Computed values

- Ti7Cl16 (space group Pnnm): rev-vdW-DF2 (remark: open d shells are described poorly without a U) shortest Cl-Cl interatomic distance 3.280 Å, d_min(Cl-Ti) 2.343 Å, shortest Ti-Ti interatomic distance 2.792 Å
- rutile titania, substitutional F impurity at the O site, charge 0, spin 1/2, about Cs symmetry, nucleus: Ti with 6 O at 1.91 to 2.03 Å, 3.54 Å from the atom with the most spin: HSE (remark: not checked against measurements) quadrupole coupling constant eQV_zz/h for titanium-47 -15.9 MHz, electric field gradient asymmetry parameter 0.39
- zero-bias MIM junction of FE Hf0.5Zr0.5O2(111) (Pca2_1) with Ru(0001) on both sides, 6 cation planes thick, ordered alloy, at -1% biaxial strain, hcp Ru strained to fit the film, abrupt single-domain model, polarization counted from cubic fluorite: LDA on r2SCAN+rVV10 geometries (remark: the same calculation in HSE06 missed its lab check) electron barrier Φ_e at the interface with negative bound polarization charge 1.50 eV, electron barrier height for polarization directed toward the interface 1.70 eV, hole injection barrier at the electrode from which the polarization points away 2.49 eV, hole barrier Φ_h at the interface with positive bound polarization charge 2.29 eV
- 4H-silicon carbide, complex of a C vacancy and a C vacancy, 4H polytype, charge +1, spin 1/2, on the hexagonal site of C and the quasi-cubic site of C, about Cs symmetry, nucleus: C with 4 Si at 1.87 to 1.90 Å, 1.88 Å from the atom with the most spin, mean of 2 alike: HSE A(¹³C) principal value (smallest in magnitude) 4.34 MHz, middle principal component of the carbon-13 HFC tensor (ordered by magnitude) 4.78 MHz, ¹³C hyperfine principal value A_zz (largest in magnitude) 10.3 MHz, core spin-polarisation contribution to the ¹³C Fermi contact term -1.58 MHz
- magnesia (MgO) (space group Fm-3m), recoiling Mg atom, [0.39 -0.47 -1] recoil in a 184-atom cell at 0 K, 6-fold O coordination, launched 32° from the vector to a bonded neighbour, initial line of flight passing 1.1 Å from the O atom 1.8 Å ahead: r2SCAN molecular dynamics maximum kinetic energy of any atom other than the PKA at a recoil energy of 35.7 eV 8.1 eV, maximum kinetic energy of any atom other than the PKA at a recoil energy of 42.8 eV 11.7 eV, maximum kinetic energy of any atom other than the PKA at a recoil energy of 51.4 eV 15.7 eV, maximum kinetic energy of any atom other than the PKA at a recoil energy of 56.3 eV 17.5 eV, maximum kinetic energy of any atom other than the PKA at a recoil energy of 61.6 eV 19.1 eV
- NH3 on clean Pd(111), molecularly adsorbed at 0.95 per nm²: vdW-DF2 (remark: the same calculation in r2SCAN+rVV10 missed its lab check) adsorption energy, defined as E(adsorbate/surface) − E(surface) − E(free adsorbate) -0.75 eV
- bare Au(111), ordered monolayer of the thiol C11H24S (R-SH → RS* + ½ H2, R = undecyl), 5.49 molecules per nm², 2 per cell: BEEF-vdW on rev-vdW-DF2 geometries (remark: not checked against measurements; without the herringbone reconstruction) substrate work function before coating 5.37 eV
- aqueous-phase acidic hydrolysis of the silicon–nitrogen bond by H3O⁺ in silicon nitride modeled as the Si(NHSiH3)F2-NHSiH3 cluster, associative pathway, 3 additional explicit waters, etchant concentration 1 mol/L: r2SCAN-D4/SMD//B3LYP-D4 (remark: this method missed its lab check; the change with temperature is unreliable; ωB97M-V's Si-N barriers are far below those from measured etch rates) per-bond log10 TST rate (rate in s⁻¹) for 1 M etchant at T = 80 °C 2.8, per-bond log10 TST rate (rate in s⁻¹) for 1 M etchant at T = 160 °C 3.1
- gaseous IrMe(CO)2, name: dicarbonyl(methyl)iridium: ωB97M-V//ωB97X-D3(BJ) contribution of iridium 5d atomic orbitals to the molecular orbital that loses an electron on vertical ionization 75 %, contribution of iridium 6s atomic orbitals to the molecular orbital that loses an electron on vertical ionization 19 %, contribution of carbon 2p atomic orbitals to the molecular orbital that loses an electron on vertical ionization 5 %, rms radius of the orbital vacated by ionization without geometry relaxation 1.3 Å
- cubic diamond (carbon), W on a lattice site, charge state 0, 2 unpaired spins, defect concentration 1e20 cm⁻³: HSE06 (partly with r2SCAN force constants) + T-matrix and Boltzmann transport (remark: the same calculation in r2SCAN missed its lab check; leaves out scattering by the defect's spin or reorientation; from a small supercell, whose images affect the defect strongly) lattice thermal conductivity (T = 300 K, boundary mean free path Λ_b = 20 nm) 62.0 W/m·K, lattice thermal conductivity (T = 300 K, boundary mean free path Λ_b = 100 nm) 163 W/m·K, lattice thermal conductivity (T = 300 K, boundary mean free path Λ_b = 1000 nm) 297 W/m·K
- bare W(110), ordered monolayer of the amine C4H11N (R-NH2 → RNH2*, R = butyl), 3.54 molecules per nm², 1 per cell: rev-vdW-DF2 number of gauche defects in the tails 0 per cell, average number of bonds to the surface 1 per molecule, molecule–substrate bond length d(N–W) 2.30 Å
- a-In–Ga–Zn–O with cation ratio In:Ga:Zn = 4:1:1, Ga atom (with a share of the trapped electrons; neighbours O at 1.85, 1.87 and 1.90 Å; nearest metal In at 2.79 Å; 1.66 Å from the defect) at an O vacancy holding one H (charge -1; as H on metal; the missing O was bonded to 4 In; nearest metals Ga at 1.7 Å, In at 1.7 Å, In at 1.8 Å, In at 3.2 Å and Zn at 3.6 Å): HSE06 on r2SCAN geometries (remark: such values missed their lab check; a learned potential made the glass; it may ionize in a larger cell; metals trap two of the electrons, and in HSE06 such forms are almost never as stable as charge +1; the sign means little, as η is near 1) gallium-71 quadrupolar coupling C_Q 10.1 MHz, quadrupolar asymmetry parameter η_Q 0.91